Simulation summary

At the B3LYP-D4/C-PCM level, the third transition state in the aqueous cleavage of the Si-H bond of SiH(NH2)2-H (a cluster model of hydrogen-rich nitride or polysilazane) by F⁻ (3 further explicit waters, etchant at 1 mol/L, associative path; at this point: Si-H breaks) shows a length of the Si–H bond to the leaving group of 2.282 angstrom and an imaginary frequency magnitude of 492 cm^-1. At the ωB97X-D3(BJ) level, the transition state of the gas-phase oxidative addition Rh(C2H4)2(acac) + SiH2Cl2 → RhH(SiHCl2)(C2H4)2(acac) (singlet path; acac: acetylacetonate) shows an interatomic distance R(Si-H) of the cleaving bond of 1.51 angstrom, a bond order (Mayer) of the Si–H bond undergoing cleavage of 0.72, an interatomic distance R(Rh-Si) of the incipient bond of 2.69 angstrom, a Mayer bond order between the bond-forming Rh and Si atoms of 0.32, an interatomic distance R(Rh-H) of the incipient bond of 1.90 angstrom and a Mayer bond order between the bond-forming Rh and H atoms of 0.24.